| Crystal | Symmetry | System | Functional | B0 [GPa] |
|---|---|---|---|---|
| BaPt₂B₂ | I4/mmm | - | DFT-PBEsol | 106 |
| Y₂Ru | Fm3̄m | no spin | DFT-r2SCAN | 75 |
| CuCdScO₃ | R3m | - | r2SCAN+rVV10 | 138 |
| Sb₅Se₈ | F4̄3m | - | r2SCAN+rVV10 | 32 |